Calculated properties

crystal; space group; theory; result
Ag2BiScS4; P2/m, #10; r²SCAN shifted to the HSE06 gap+SOC; "n∞ 3.33; high-frequency dielectric constant ε∞ 11.1; n(589 nm) 4.53; Δn (long-wavelength limit) 0.351; birefringence at a wavelength of 589 nm 1.060; E_onset (direct absorption, α = 1/μm) 1.99 eV"
Ac(OH)2Br; P2_1/m, #11; r²SCAN shifted to the HSE06 gap; "n∞ 1.84; high-frequency dielectric constant ε∞ 3.38; n(589 nm) 1.87; Δn (long-wavelength limit) 0.034; birefringence at a wavelength of 589 nm 0.035; Abbe number (νd) 44"
BaLaIO6; P312, #149; r²SCAN shifted to the HSE06 gap; "n∞ 1.79; high-frequency dielectric constant ε∞ 3.21; n(589 nm) 1.82; Δn (long-wavelength limit) 0.077; birefringence at a wavelength of 589 nm 0.082; Abbe number (νd) 40"
Cs3OsF7; P4/mbm, #127; r²SCAN shifted to the HSE06 gap; "n∞ 1.55; high-frequency dielectric constant ε∞ 2.41; n(589 nm) 1.57; Δn (long-wavelength limit) 0.007; birefringence at a wavelength of 589 nm 0.008; E_onset (direct absorption, α = 1/μm) 6.24 eV"
Na2CoFeF8; Cmmm, #65; r²SCAN+U shifted to the HSE06 gap; "n∞ 1.50; high-frequency dielectric constant ε∞ 2.24; n(589 nm) 1.52; Δn (long-wavelength limit) 0.139; birefringence at a wavelength of 589 nm 0.157; Abbe number (νd) 33"
CaLaCuTeS2; Cmcm, #63; r²SCAN+rVV10 shifted to the HSE06 gap; "n∞ 2.56; high-frequency dielectric constant ε∞ 6.56; n(589 nm) 2.81; Δn (long-wavelength limit) 0.078; birefringence at a wavelength of 589 nm 0.064; E_onset (direct absorption, α = 1/μm) 2.44 eV"
TlZnCrF6; P312, #149; r²SCAN+U shifted to the HSE06 gap; "n∞ 1.57; high-frequency dielectric constant ε∞ 2.46; n(589 nm) 1.59; Δn (long-wavelength limit) 0.007; birefringence at a wavelength of 589 nm 0.007; Abbe number (νd) 48"
Rb2VBr4; I4/mmm, #139; r²SCAN+U+rVV10 shifted to the HSE06 gap; "n∞ 1.74; high-frequency dielectric constant ε∞ 3.02; n(589 nm) 1.77; Δn (long-wavelength limit) 0.000; birefringence at a wavelength of 589 nm 0.001; Abbe number (νd) 35"
Te2Se; R3m, #160; r²SCAN shifted to the HSE06 gap+SOC; "n∞ 5.20; high-frequency dielectric constant ε∞ 27.0; n(589 nm) 5.87; Δn (long-wavelength limit) 0.641; birefringence at a wavelength of 589 nm 1.376; E_onset (direct absorption, α = 1/μm) 0.70 eV"
C5H6AgNO3; P21; r²SCAN+rVV10 shifted to the HSE06 gap; "n∞ 1.71; high-frequency dielectric constant ε∞ 2.92; n(589 nm) 1.73; Δn (long-wavelength limit) 0.103; birefringence at a wavelength of 589 nm 0.110; Abbe number (νd) 42"
Ba2BiV3O11; P2_1/c, #14; r²SCAN shifted to the HSE06 gap; "n∞ 2.04; high-frequency dielectric constant ε∞ 4.18; n(589 nm) 2.10; Δn (long-wavelength limit) 0.072; birefringence at a wavelength of 589 nm 0.084; Abbe number (νd) 24"
CaMnO3; P6322; r²SCAN+U shifted to the HSE06 gap; "n∞ 2.09; high-frequency dielectric constant ε∞ 4.38; n(589 nm) 2.17; Δn (long-wavelength limit) 0.265; birefringence at a wavelength of 589 nm 0.309; Abbe number (νd) 18"